DFT results

With HISS, we obtain for a Zn vacancy near the interface of amorphous Al2O3 on ZnO(11-20) (ZnO side of interface 1, d = 2.3 Å) (remark: one site in one model; shallow levels aren't counted; the defect moves or rebonds away from this site) a q(EF = E_VBM), ZnO of 2 e and a q(EF = E_CBM), ZnO of -2 e.